First-principles data

4H-BaRhO3 (P63/mmc)
functional: PBEsol
formation enthalpy: -1.72 eV per atom

ClF5 (Pnma, orthorhombic)
functional: r2SCAN
formation enthalpy: -0.66 eV per atom

NaMn4FeW2O12 (P1, triclinic)
functional: r²SCAN+U
formation enthalpy: -2.09 eV per atom

Li2V2P6O18·14H2O (P1, triclinic)
functional: r²SCAN+U
formation enthalpy: -1.65 eV per atom

CrAgAl2 (P4/mmm)
functional: r2SCAN
formation enthalpy: -0.07 eV per atom

Ag2BiIO6 (R-3, rhombohedral)
functional: r²SCAN+rVV10
formation enthalpy: -0.57 eV per atom

Pt2SeS (P-4m2, tetragonal)
functional: HSE06
formation enthalpy: -0.55 eV per atom

Zr3Pt4Sb4 (P-43m, cubic)
functional: r2SCAN
formation enthalpy: -0.99 eV per atom

Mg4BAsSe4 (Cm, monoclinic)
functional: r²SCAN+rVV10
formation enthalpy: -0.93 eV per atom

CaAg4O3 (P-3m1, trigonal)
functional: r2SCAN
formation enthalpy: -0.83 eV per atom

CaSmCoRuSi2 (P4/nmm, tetragonal)
functional: r2SCAN
formation enthalpy: -0.66 eV per atom

MgNb2N4 (P3, trigonal)
functional: r2SCAN
formation enthalpy: -1.05 eV per atom